Simulation summary

gas-phase electron-impact dissociative ionization e + AlCl2(PH3) → AlCl2⁺ + PH3 + 2e by PBE0-D3(BJ)//ωB97X-D3(BJ) (remark: not checked against measurements) => reaction threshold energy from thermochemistry at 0 K 8.56 eV
the gas-phase dissociative ionization e⁻ + Pt(CO)2(NH3) → Pt(CO)2⁺ + NH3 + 2 e⁻ by PBE0-D3(BJ)//ωB97X-D3(BJ) (remark: not checked against measurements) => reaction threshold energy from thermochemistry at 0 K 9.52 eV
gas-phase EI fragmentation pathway PbI$_3$ + e⁻ → PbI$_2$ + I⁺ + 2e⁻ by B2GP-PLYP-D3(BJ)//ωB97X-D3(BJ) (remark: not checked against measurements) => reaction threshold energy from thermochemistry at 0 K 10.92 eV
gas-phase dissociative electron attachment e⁻ + Hf(OiPr)4 → Hf(OiPr)3 + OiPr⁻ by B2GP-PLYP-D3(BJ)//ωB97X-D3(BJ) (remark: not checked against measurements) => reaction threshold energy from thermochemistry at 0 K 3.52 eV
gas-phase ionizing electron–AuBr$_3$ collision yielding Br + AuBr$_2$⁺ + 2e with the ion in a rearranged structure by r²SCAN-D4//ωB97X-D3(BJ) (remark: not checked against measurements; a ground state's spin is unsure) => reaction threshold energy from thermochemistry at 0 K 11.72 eV
the gas-phase dissociative ionization e⁻ + HfCl3(NHtBu) → HfCl2(NHtBu)⁺ (rearranged) + Cl + 2 e⁻ by ωB97M-V//ωB97X-D3(BJ) (remark: not checked against measurements) => reaction threshold energy from thermochemistry at 0 K 11.72 eV
gas-phase ion-pair formation e⁻ + AlCpCl2 → AlCpCl⁺ + Cl⁻ + e⁻ by CCSD(T)//ωB97X-D3(BJ) (remark: not checked against measurements) => reaction threshold energy from thermochemistry at 0 K 7.20 eV
gas-phase DEA reaction TiF$_2$(NH$_3$) + e⁻ → TiF(NH$_3$)⁻ + F by PBE0-D3(BJ)//ωB97X-D3(BJ) (remark: not checked against measurements) => reaction threshold energy from thermochemistry at 0 K 6.00 eV